tetragonal CdHf2 (space group I4/mmm, tetragonal)
functional: PET-OMat-S (machine-learned potential)
lowest optical phonon at the zone centre (negative if imaginary): 79.48 cm⁻¹

ScTaO4 (space group Cmmm)
functional: MACE-MPA-0 (machine-learned potential)
lowest optical phonon at the zone centre (negative if imaginary): 16.21 cm⁻¹

GeSc2Te4, 2D sheet
functional: MACE-MPA-0 (machine-learned potential)
lowest optical phonon at the zone centre (negative if imaginary): 32.44 cm⁻¹

tetragonal GaInN2 (space group P-4m2, tetragonal), applied [110]–[001] shear of +3.6%
functional: PET-OMat-S (machine-learned potential)
lowest optical phonon at the zone centre (negative if imaginary): 143.5 cm⁻¹

tetragonal C2Sn2Sr3Zr3 (space group P-4m2, tetragonal)
functional: PET-MAD-S 1.6 (machine-learned potential)
lowest optical phonon at the zone centre (negative if imaginary): -316.1 cm⁻¹

trigonal S2Se3TeZn6 (space group P3m1, trigonal)
functional: PET-OMAD-S+D3(BJ) (machine-learned potential)
lowest optical phonon at the zone centre (negative if imaginary): 30.48 cm⁻¹

orthorhombic TaTiW6 (space group Pmmm, orthorhombic)
functional: EAM (force field)
lowest optical phonon at the zone centre (negative if imaginary): 110.2 cm⁻¹

hexagonal MoSSe (space group P-6m2, hexagonal), +1% isotropic strain within the (0001) plane
functional: DFT-LDA
lowest optical phonon at the zone centre (negative if imaginary): 31.57 cm⁻¹